According to r2SCAN, Hf substituting for Si next to C substituting for Si in quartz (SiO2) (P3_221) (charge 0, C1 symmetry, atom: the defect's C, with 4 O as neighbours) (remark: the structure may be metastable in r2SCAN) has an Einstein wavenumber ν̃_E in the stiffest direction with the remaining atoms held fixed of 998 cm^-1, a single-atom vibrational frequency along the axis of intermediate stiffness with all other atoms frozen of 943 cm^-1 and a ν̃_E (softest axis, all other atoms fixed) of 901 cm^-1.
According to r2SCAN, interstitial O next to interstitial O in beta-Si3N4 (P63/m) (charge 0, C1 symmetry, atom: the defect's O with the longer distance to its nearest Si, with 2 Si as neighbours) (remark: further local modes may be missing) has an Einstein wavenumber ν̃_E in the stiffest direction with the remaining atoms held fixed of 921 cm^-1, a single-atom vibrational frequency along the axis of intermediate stiffness with all other atoms frozen of 537 cm^-1 and a ν̃_E (softest axis, all other atoms fixed) of 419 cm^-1.
According to r2SCAN, a missing Al atom next to C substituting for Al in α-Al2O3 (R-3c) (charge -3, C3 symmetry, atom: the defect's C, with 3 O as neighbours) has an Einstein wavenumber ν̃_E in the stiffest direction with the remaining atoms held fixed of 990 cm^-1, a single-atom vibrational frequency along the axis of intermediate stiffness with all other atoms frozen of 988 cm^-1 and a ν̃_E (softest axis, all other atoms fixed) of 662 cm^-1.
According to RPBE at r2SCAN's lattice, interstitial Li in diamond cubic Si (charge +1, Td symmetry, atom: the defect's Li, with 10 Si as neighbours) has an ω_E (stiffest axis, all other atoms clamped, 64-site cell, 1 k-point) of 402 cm^-1.
At the r2SCAN level, substitutional Sn next to substitutional B in Ge-I (at the measured lattice, charge -1, C3v symmetry, atom: the defect's B, with 3 Ge and 1 Sn as neighbours) shows an Einstein wavenumber ν̃_E in the stiffest direction with the remaining atoms held fixed of 534 cm^-1, a single-atom vibrational frequency along the axis of intermediate stiffness with all other atoms frozen of 533 cm^-1 and a ν̃_E (softest axis, all other atoms fixed) of 525 cm^-1.
According to r2SCAN, interstitial O next to Hf substituting for In in cubic In2O3 (charge +1, C1 symmetry, atom: the defect's O, with 1 O, 1 Hf and 1 In as neighbours) has an Einstein wavenumber ν̃_E in the stiffest direction with the remaining atoms held fixed of 715 cm^-1, a single-atom vibrational frequency along the axis of intermediate stiffness with all other atoms frozen of 526 cm^-1 and a ν̃_E (softest axis, all other atoms fixed) of 247 cm^-1.
At the r2SCAN level, interstitial H next to Y substituting for Sn in alpha-SnO (charge 0, C4v symmetry, atom: the defect's H, with 1 Y as neighbours) shows an Einstein wavenumber ν̃_E in the stiffest direction with the remaining atoms held fixed of 1359 cm^-1, a single-atom vibrational frequency along the axis of intermediate stiffness with all other atoms frozen of 558 cm^-1 and a ν̃_E (softest axis, all other atoms fixed) of 549 cm^-1.
According to r2SCAN, interstitial H next to Al substituting for Zr in m-ZrO2 (charge -2, C1 symmetry, atom: the defect's Al, with 5 O as neighbours) has an Einstein wavenumber ν̃_E in the stiffest direction with the remaining atoms held fixed of 427 cm^-1, a single-atom vibrational frequency along the axis of intermediate stiffness with all other atoms frozen of 390 cm^-1 and a ν̃_E (softest axis, all other atoms fixed) of 341 cm^-1.
According to r2SCAN, interstitial O next to Al substituting for Zn in indium gallium zinc oxide InGaZnO4 (P2/m) (Ga and Zn ordered in rows, charge -1, C1 symmetry, atom: the defect's O, with 1 Al, 1 Ga and 1 Zn as neighbours) (remark: further local modes may be missing) has an Einstein wavenumber ν̃_E in the stiffest direction with the remaining atoms held fixed of 858 cm^-1, a single-atom vibrational frequency along the axis of intermediate stiffness with all other atoms frozen of 459 cm^-1 and a ν̃_E (softest axis, all other atoms fixed) of 269 cm^-1.
According to r2SCAN, W substituting for Hf next to C substituting for O in m-HfO2 (charge -1, at a 4-fold site of O, C1 symmetry, atom: the defect's C, with 1 W, 3 Hf and 4 O as neighbours) has an Einstein wavenumber ν̃_E in the stiffest direction with the remaining atoms held fixed of 940 cm^-1, a single-atom vibrational frequency along the axis of intermediate stiffness with all other atoms frozen of 561 cm^-1 and a ν̃_E (softest axis, all other atoms fixed) of 522 cm^-1.
According to r2SCAN, O on C's site next to O on C's site in 4H-SiC (P63mc) (4H polytype, charge 0, C1 symmetry, atom: the defect's O with the longer distance to its nearest Si, with 3 Si as neighbours) has an Einstein wavenumber ν̃_E in the stiffest direction with the remaining atoms held fixed of 584 cm^-1, a single-atom vibrational frequency along the axis of intermediate stiffness with all other atoms frozen of 489 cm^-1 and a ν̃_E (softest axis, all other atoms fixed) of 404 cm^-1.
At the r2SCAN level, F substituting for N next to B substituting for Ga in hexagonal GaN (charge +2, Cs symmetry, atom: the defect's F, with 3 Ga as neighbours) shows an Einstein wavenumber ν̃_E in the stiffest direction with the remaining atoms held fixed of 295 cm^-1, a single-atom vibrational frequency along the axis of intermediate stiffness with all other atoms frozen of 281 cm^-1 and a ν̃_E (softest axis, all other atoms fixed) of 235 cm^-1.
At the r2SCAN level, C substituting for O in wurtzite ZnO (charge 0, Cs symmetry, atom: the defect's C, with 4 Zn as neighbours) shows an Einstein wavenumber ν̃_E in the stiffest direction with the remaining atoms held fixed of 567 cm^-1, a single-atom vibrational frequency along the axis of intermediate stiffness with all other atoms frozen of 439 cm^-1 and a ν̃_E (softest axis, all other atoms fixed) of 433 cm^-1.
According to r2SCAN, interstitial H next to interstitial O in HfZrO4 (Pc) (polar orthorhombic phase, Hf and Zr in alternate (001) planes, charge -3, C1 symmetry, atom: the defect's H, with 2 Zr, 1 Hf and 5 O as neighbours) has an Einstein wavenumber ν̃_E in the stiffest direction with the remaining atoms held fixed of 1632 cm^-1, a single-atom vibrational frequency along the axis of intermediate stiffness with all other atoms frozen of 1219 cm^-1 and a ν̃_E (softest axis, all other atoms fixed) of 963 cm^-1.
At the r2SCAN level, F on O's site next to interstitial H in beta-Ga2O3 (C2/m) (charge 0, at a 3-fold site of O, C1 symmetry, atom: the defect's F, with 3 Ga and 1 H as neighbours) shows an Einstein wavenumber ν̃_E in the stiffest direction with the remaining atoms held fixed of 456 cm^-1, a single-atom vibrational frequency along the axis of intermediate stiffness with all other atoms frozen of 288 cm^-1 and a ν̃_E (softest axis, all other atoms fixed) of 214 cm^-1.
At the r2SCAN level, an O-on-N antisite defect in sinoite (Si2N2O) (charge -1, C1 symmetry, atom: the defect's O, with 2 Si as neighbours) shows an Einstein wavenumber ν̃_E in the stiffest direction with the remaining atoms held fixed of 962 cm^-1, a single-atom vibrational frequency along the axis of intermediate stiffness with all other atoms frozen of 464 cm^-1 and a ν̃_E (softest axis, all other atoms fixed) of 310 cm^-1.
According to RPBE at r2SCAN's lattice, C substituting for N next to Be substituting for B in BN (F-43m) (charge 0, C3v symmetry, atom: the defect's C, with 3 B and 1 Be as neighbours) has an Einstein wavenumber ν̃_E in the stiffest direction with the remaining atoms held fixed of 967 cm^-1.
According to r2SCAN, a missing S atom next to O substituting for S in 2H-MoS2 (P6_3/mmc) (2H polytype, at the measured lattice, charge 0, C3v symmetry, atom: the defect's O, with 3 Mo as neighbours) has an Einstein wavenumber ν̃_E in the stiffest direction with the remaining atoms held fixed of 538 cm^-1, a single-atom vibrational frequency along the axis of intermediate stiffness with all other atoms frozen of 480 cm^-1 and a ν̃_E (softest axis, all other atoms fixed) of 478 cm^-1.
According to r2SCAN, interstitial H next to Li substituting for Al in w-AlN (charge 0, Cs but nearly C3v symmetry, atom: the defect's Li, with 1 H, 4 N and 3 Al as neighbours) has an Einstein wavenumber ν̃_E in the stiffest direction with the remaining atoms held fixed of 587 cm^-1, a single-atom vibrational frequency along the axis of intermediate stiffness with all other atoms frozen of 467 cm^-1 and a ν̃_E (softest axis, all other atoms fixed) of 416 cm^-1.